Computed values

Q: What does HSE06 give for AcPaNi2Si2 (P-3m1, #164)?
A: The calculated VBM–CBM gap is 0.00 eV.

Task: estimate the r2SCAN result for Ni2Te3 (R-3c, #167).
Answer: mean atoms-in-molecules (AIM) charge on Ni 0.11 e and mean atoms-in-molecules (AIM) charge on Te -0.07 e

Task: estimate the r2SCAN result for Sc4Cu3Ag (Pmmm).
Answer: Drude plasma frequency 5.12 eV, r.m.s. Fermi speed 5.23 ×10⁵ m/s, product of electrical resistivity ρ and carrier mean free path λ 10.3 ×10⁻¹⁶ Ω m², lowest free-carrier plasma energy 5.00 eV, plasma frequency along the direction where it is highest 5.26 eV and product of resistivity and electron mean free path along the most favourable axis 9.43 ×10⁻¹⁶ Ω m²

Q: What does r2SCAN give for Sc6AlSb2 (P-62m)?
A: The orbital-resolved DOS at E_F for Sc 3d (eV⁻¹ per Sc atom) is 0.78, the orbital-resolved DOS at E_F for Al 3p (eV⁻¹ per Al atom) is 0.14, the orbital-resolved DOS at E_F for Sb 5s (eV⁻¹ per Sb atom) is 0.002 and the orbital-resolved DOS at E_F for Sb 5p (eV⁻¹ per Sb atom) is 0.056.